Computed values

When C18H20N4O4 (space group P1) is calculated with r2SCAN+rVV10, the average C Bader charge is 0.26 e, the average H Bader charge is 0.13 e, the average O Bader charge is -0.89 e and the average N Bader charge is -0.90 e.

When Pd2SbO6 (space group P42/mnm) is calculated with r2SCAN meta-GGA, the minimum Sb–O interatomic distance is 2.00 angstrom and the minimum Pd–O interatomic distance is 2.01 angstrom.

We ran r2SCAN meta-GGA on monoclinic Zn2Ag4Sr3 (space group C2/m, monoclinic) and found that its bare intraband plasma frequency ħω_p is 4.82 eV, its minimum principal-axis bare plasma energy ħω_p,min is 3.85 eV, its energy of the lowest plasmon mode is 4.37 eV, its width of the transparent window on the high-energy side of the plasmon is 0.00 eV, its plasmonic quality factor −ε1/ε2 at 633 nm is 0.96 and its solar absorptivity of the opaque material is 29 %.

When La3CoBi (space group Cmmm) is calculated with r2SCAN+rVV10, the average La Bader charge is 1.01 e, the average Co Bader charge is -1.38 e and the average Bi Bader charge is -1.65 e.

We ran r2SCAN meta-GGA on tetragonal Cu3Pt4Sb (space group I4/mmm, tetragonal) and found that its antimony 5p occupation number per atom is 3.3 and its centroid of the occupied Sb 5p PDOS (EF = 0) is -5.77 eV.

When trigonal Sb3SeBr4Cl3 (space group P3m1, trigonal) is calculated with r2SCAN+rVV10 shifted to the HSE06 gap, the calculated onset energy in excess of the band gap Eg is 0.35 eV, the absorption threshold for vertical transitions at α = 10 μm⁻¹ is 2.96 eV, the α_direct at λ = 589 nm is 0.00 per μm and the maximum theoretical PV efficiency for a 0.5-micrometer-thick absorber (direct absorption only) is 5.9 %.

When monoclinic Ni4TiZr2As4 (space group Pm, monoclinic) is calculated with r2SCAN meta-GGA, the minimum Ni–As interatomic distance is 2.32 angstrom, the minimum Zr–As interatomic distance is 2.61 angstrom and the minimum Ti–As interatomic distance is 2.66 angstrom.

When rhombohedral YLa (space group R3m, rhombohedral) is calculated with r2SCAN meta-GGA, the Y–Y nearest-neighbor distance is 3.60 angstrom and the minimum La–Y interatomic distance is 3.65 angstrom.

Measurements on MnKPO4 (phase not stated) find a density of 3.2 g/cm³ (single crystal, 293 K). We ran r2SCAN+U on triclinic MnKPO4 (space group P-1, triclinic) and found that its energy above the convex hull is 0.0 meV/atom and its volumetric mass density is 2.99 g cm⁻³.

When orthorhombic InScTe3 (space group Cmc2_1, orthorhombic) is calculated with r2SCAN+rVV10, the magnitude of e²qQ/h at the In site is 81.6 MHz and the maximum indium nuclear quadrupole resonance (NQR) frequency is 13.1 MHz.

We ran r2SCAN meta-GGA on rhombohedral Al2Fe2V3 (space group R-3m, rhombohedral) and found that its mean Bader atomic volume of vanadium is 12.0 Å³, its mean Bader atomic volume of iron is 17.7 Å³ and its mean Bader atomic volume of aluminum is 9.2 Å³.

When Ba2AlSbS5 (space group Pnma) is calculated with r2SCAN+rVV10, the energy above the convex hull is 0.0 meV/atom, the cohesive energy is 4.59 eV atom⁻¹, the volumetric mass density is 4.01 g cm⁻³ and the formation energy per atom including spin-orbit coupling is -1.654 eV atom⁻¹.